## monoclinic P21/c ZrO2 (001) film sandwiched between short-circuited Pt(110) electrodes, 8 cation planes, film clamped to the polar phase's lattice, twofold axis a along the polar phase's long axis, fcc Pt strained to the film, abrupt single-domain model
r2SCAN+rVV10 results
remark: not checked against measurements
algebraically smaller principal strain of the electrode made commensurate with the film (compression negative): -5.3 %
maximum in-plane principal strain applied to the electrode to match the film (positive for tension): -3.6 %